Computed values

Formula & Space group & Case & Method & Remark & Magnetic moment per atom [μB/atom] \\
\hline
CuAsF4 & Cmmm & at a pressure of 8 GPa & DFT (PBE) & - & 0.0 \\
NiPdCo2 & P21/m & - & DFT (PBEsol) & - & 1.1 \\
EuSrP2 & P-62m & - & PBE+U & - & 1.8 \\
CuNi & P-6m2 & lattice parameters set to NiPt values & DFT (PBEsol) & doubtful & 0.1 \\